crystal; case; theory; result
gas-phase abstraction Ir(EtCp)(chd) + OH → Ir(cyclo[C(CH2CH2)CHCHCHCH])(chd) + H2O; chd: 1,3-cyclohexadiene; ωB97X-D3(BJ); "charge on Ir in the first product from Hirshfeld population analysis 0.15 e; distance between the newly bonded O and H atoms in the second product 0.96 Å; Mayer bond order between the newly bonded O and H atoms in the second product 1.00; O Hirshfeld charge (product 2) -0.33 e"
gas-phase reaction between IrCl3 and CH3 yielding IrCl2 and CH3Cl by abstraction; -; ωB97X-D3(BJ); "charge on Ir in the first product from Hirshfeld population analysis 0.27 e; distance between the newly bonded C and Cl atoms in the second product 1.77 Å; Mayer bond order between the newly bonded C and Cl atoms in the second product 0.97; C Hirshfeld charge (product 2) -0.08 e"
gas-phase abstraction Ir(EtCp)(cod) + CH3 → Ir(cyclo[CH2CH2CHCHCH2CHCHCH])(EtCp) + CH4; cod: 1,5-cyclooctadiene; ωB97X-D3(BJ); "charge on Ir in the first product from Hirshfeld population analysis 0.19 e; distance between the newly bonded C and H atoms in the second product 1.10 Å; Mayer bond order between the newly bonded C and H atoms in the second product 1.00; C Hirshfeld charge (product 2) -0.17 e"
the gas-phase abstraction Ir(acac)(cod) + OH → Ir(CH3C(O)CHC(CH2)O)(cod) + H2O; acac: acetylacetonate, cod: 1,5-cyclooctadiene; ωB97X-D3(BJ); "charge on Ir in the first product from Hirshfeld population analysis 0.20 e; distance between the newly bonded O and H atoms in the second product 0.96 Å; Mayer bond order between the newly bonded O and H atoms in the second product 1.00; O Hirshfeld charge (product 2) -0.33 e"
gas-phase abstraction Ir(EtCp)(cod) + CH3 → Ir(cyclo[C(CHCH3)CHCHCHCH])(cod) + CH4; cod: 1,5-cyclooctadiene; ωB97X-D3(BJ); "charge on Ir in the first product from Hirshfeld population analysis 0.19 e; distance between the newly bonded C and H atoms in the second product 1.10 Å; Mayer bond order between the newly bonded C and H atoms in the second product 1.00; C Hirshfeld charge (product 2) -0.17 e"
the gas-phase abstraction Ir(EtCp)(chd) + H → Ir(cyclo[C(CH2CH2)CHCHCHCH])(chd) + H2; chd: 1,3-cyclohexadiene; ωB97X-D3(BJ); "charge on Ir in the first product from Hirshfeld population analysis 0.15 e; H–H bond distance (new bond, second product) 0.76 Å; MBO(H–H) for the new bond in product 2 1.00"